IrPtNi2Si4 in Pm / DFT-PBE (remark: doubtful: it includes the strain energy of another functional's geometry) / formation energy -0.58 eV per atom
Fe2PBr in P4mm, spins ferromagnetic / LDA (VWN) / density of states within about 0.4 eV of the Fermi level 0.819 states/eV per atom / spin polarisation near the Fermi level -24.86 % / largest spin moment on one atom 2.014 μB
ordered Sn0.2Si0.3Ge0.5 in I-4m2, -1.6% uniaxial strain along [110] / DFT-PBEsol / volume 23.7 Å³ per atom
Sr3MgPtO6 in R-3c, +1.6% uniaxial strain along [1-100], other dimensions held / DFT (LDA) / energy relative to the unstrained cell 1.941 meV/atom / uniaxial stress, positive in tension 3.345 GPa